Simulation summary

Pnma GeSe(100) on P-3m1 Ag2BaS2(0001) / r²SCAN+rVV10 / work of separation: 0.64 J/m² / shortest distance across: 2.70 Å / interface dipole: -0.29 eV
Ge(110)–Ni interface / r²SCAN with HSE06 band edges / electron barrier: 0.58 eV / hole barrier: 0.07 eV; vs observed: Ni on Ge: Schottky barrier for electrons = 0.49 eV (300 K)